Formula  System  Functional  Remark  Transition-state energy (relative to the separated reactants) [eV]
amorphous HfO2 with 6.7 OH/nm²  reaction O-H* + Hf(NEtMe)4 → O-Hf(NEtMe)3* + HNEtMe (Hf(NEtMe)4 = tetrakis(ethylmethylamido)hafnium), slab cell with a surface area of 1.19 nm²  rev-vdW-DF2//r²SCAN+rVV10  r2SCAN+rVV10 missed its lab check on barriers; one patch of a glass that a learned potential made  -1.76